Formula	Functional	Remark	Result
gas-phase formation of TaH<sub>2</sub>F<sub>3</sub> and SiH<sub>3</sub>F from TaHF<sub>4</sub> and SiH<sub>4</sub> via ligand exchange	ωB97M-V//ωB97X-D3(BJ)	not checked against measurements	ΔH‡(298 K) relative to separated reactants on the singlet surface 78.8 kJ/mol
gas-phase formation of Mo(OOH)Cl<sub>3</sub> and HCl from MoCl<sub>4</sub> and H<sub>2</sub>O<sub>2</sub> by protonolysis	ωB97M-V//ωB97X-D3(BJ)	this method missed its lab check on activation energies	Δ‡H at 298 K (triplet PES, referenced to separated reactants) 0.9 kJ/mol